DFT results

CdZn2S3 (P3m1), -1.2% uniaxial strain along [1-100] by Stillinger-Weber (force field) → strain energy 0.969 meV per atom, axial stress under uniaxial loading (tensile positive) -1.189 GPa
Hg1 Se1 Sn1 Te1 (#6), (100) in-plane biaxial strain of +1.6%, no out-of-plane cell relaxation by rVV10 → strain energy 3.719 meV per atom, mean in-plane stress (negative in compression) 1.202 GPa
Mo2SSe2Te (P3m1), +1.6% biaxial strain in the (0001) plane, other dimensions held by PBE+D3(BJ) → strain energy 6.579 meV per atom, mean in-plane stress (negative in compression) 3.338 GPa
Cr1 Hf4 N6 Nb1 (#164), uniaxial strain ε = -1.2% along [0001] by PET-OMat-S (machine-learned potential) → strain energy 1.118 meV per atom, axial stress under uniaxial loading (tensile positive) -2.733 GPa
CaF2-type cobalt disilicide, -1.5% isotropic strain within the (001) plane by GFN1-xTB (tight binding) → strain energy 2.663 meV per atom, mean in-plane stress (negative in compression) -2.129 GPa
zinc telluride, (001) in-plane biaxial strain of +2.25%, no out-of-plane cell relaxation by PBEsol → strain energy 8.803 meV per atom, mean in-plane stress (negative in compression) 2.253 GPa
ordered CdS₀.₅Se₀.₅ (#156), (112̄0) in-plane biaxial strain of +3%, no out-of-plane cell relaxation by MACE-MPA-0 (machine-learned potential) → strain energy 14.95 meV per atom, mean in-plane stress (negative in compression) 2.659 GPa
C2 Si1 Ta1 (#156), -2.4% isotropic strain within the (0001) plane by PET-OMat-S (machine-learned potential) → strain energy 18.51 meV per atom, mean in-plane stress (negative in compression) -10.37 GPa
Ga1 In2 P3 (#156), (0001) in-plane biaxial strain of +1.5%, no out-of-plane cell relaxation by GFN1-xTB (tight binding) → strain energy 5.365 meV per atom, mean in-plane stress (negative in compression) 2.225 GPa
Cd1 Cu2 Hf1 O4 (#12), +1% isotropic strain within the (001) plane by PBE → strain energy 1.859 meV per atom, mean in-plane stress (negative in compression) 2.047 GPa
In2S3 (R-3m), -1.5% biaxial strain in the (0001) plane by LDA → strain energy 4.679 meV per atom, mean in-plane stress (negative in compression) -2.393 GPa
aluminum nitride (#216), (001) in-plane biaxial strain of +1.6%, no out-of-plane cell relaxation by PBE → strain energy 7.088 meV per atom, mean in-plane stress (negative in compression) 6.445 GPa